DFT results

Q: What does DFT (r2SCAN) give for PrNi3 in R-3m?
A: The ΔHf is -0.23 eV per atom.

Q: What does DFT (r2SCAN) give for SrAuZn2Ge in I4mm, no. 107?
A: The real part of the dielectric function at 633 nm is 7.3 and the ε2 at 633 nm is 18.

Task: estimate the DFT (r2SCAN) result for Ag4BiF8 in R-3m, no. 166.
Answer: d ln M/d ln V 0.03 and K 25.4 GPa

Task: estimate the r2SCAN+rVV10 result for C17H6F4I2N2O in P-1.
Answer: energy above hull (E_hull) 361 meV per atom, atomisation energy per atom 5.31 eV per atom, ρ 2.41 g cm⁻³ and DFT+SOC formation energy -0.189 eV per atom

Task: estimate the DFT (r2SCAN) result for Pd2PtSb in P4/mmm (remark: metallic, and in good metals electrons carry most of the heat).
Answer: Pugh's ratio B/G 5.12, vl 4.06 km/s, transverse elastic wave velocity vt 1.60 km/s, Debye-averaged speed of sound 1.81 km/s, θD 212 K and glass limit of κ_lat 0.63 W m⁻¹ K⁻¹

Q: What does r2SCAN+rVV10 give for K2Cr2AsSe6 in C2/m?
A: The energy above hull (E_hull) is 13 meV per atom, the atomisation energy per atom is 3.47 eV per atom and the ρ is 4.39 g cm⁻³.

Task: estimate the DFT (r2SCAN) result for PdPt9Sb2 in P4/mmm, no. 123.
Answer: ΔHf -0.14 eV per atom

Task: estimate the DFT (r2SCAN) result for PbCrOsO6 in P312.
Answer: average atomic basin volume of lead from Bader analysis 20.7 Å³, average atomic basin volume of chromium from Bader analysis 7.2 Å³, average atomic basin volume of osmium from Bader analysis 9.9 Å³ and average atomic basin volume of oxygen from Bader analysis 13.4 Å³

Q: What does DFT (r2SCAN) give for HfZrTiNi4As4 in Pm, no. 6?
A: The atomic volume is 15.4 Å^3/atom.

Q: What does DFT (r2SCAN) give for Ba3Al10TiO20 in C2/m, no. 12?
A: The n(O 2p) per atom summed over filled states is 5.2 and the centre of gravity of the occupied O 2p states with respect to the top of the valence band is -2.14 eV.

Q: What does r2SCAN+rVV10 give for Ba4PSe2Cl in P2/m, no. 10?
A: The electron effective mass along [010] is 0.33 m0, the electron effective mass along [101] is 0.33 m0 and the electron effective mass along [10−1] is 1.2 m0.

Q: What does DFT (r2SCAN) give for YCu4Zn in F-43m?
A: The atomic volume is 14.5 Å^3/atom.

Task: estimate the DFT (r2SCAN) result for Zr6AuBi in I4/mmm.
Answer: net magnetic moment μ 0.00 μ_B/atom

Task: estimate the r2SCAN+rVV10 result for LaGaTe2 in P21/m.
Answer: abs(CQ) for Ga 41.6 MHz and highest-frequency Ga NQR line 21.1 MHz

Q: What does hybrid DFT (HSE06) give for ScSe3 in Cmcm, no. 63?
A: The computed VBM–CBM gap is 0.00 eV.

Q: What does DFT (r2SCAN) give for LiY6Al5 in Cmmm, no. 65?
A: The n(Y 4d) per atom summed over filled states is 2.2, the centre of gravity of the occupied Y 4d states with respect to the Fermi energy is -1.74 eV, the n(Al 3p) per atom summed over filled states is 2.3 and the centre of gravity of the occupied Al 3p states with respect to the Fermi energy is -1.88 eV.